Computed values

Cu2Sc2SO3 (space group Cm, no. 8); optPBE-vdW (remark: doubtful); average electron effective mass: 1.02 mₑ
double perovskite Ca2LaTaO6; GGA-PBEsol; average electron effective mass: 1.18 mₑ
Rb2CaCl4 (space group I4/mmm, no. 139); LDA+U; average electron effective mass: 0.43 mₑ
Li2PbGeCl6 (space group R3, no. 146); r2SCAN+rVV10; average electron effective mass: 1.37 mₑ
Rb2AuCuSe2 (space group C2/m, no. 12); r2SCAN+D3(BJ)-ATM+SOC; average electron effective mass: 0.39 mₑ
CaAl2Te4 (space group I422, no. 97); TASK; average electron effective mass: 0.33 mₑ
In5AlP2As4 (space group R3, no. 146); GGA-PBEsol; average electron effective mass: 0.03 mₑ
Ba5S4Se (space group C2/m, no. 12); HSE06 (remark: doubtful); average electron effective mass: 0.43 mₑ
Ca3GeN3 (space group R-3, no. 148); HSE06; average electron effective mass: 0.80 mₑ
ZnCd2HgS3Se (space group Pm, no. 6); vdW-DF3-opt2 (remark: doubtful: the gap is so narrow that the bands may be inverted); average electron effective mass: 0.05 mₑ
TlMgScCl6 (space group P312, no. 149); HSE06; average electron effective mass: 2.01 mₑ
GaAsSSe3 (space group P1); TM; average electron effective mass: 0.54 mₑ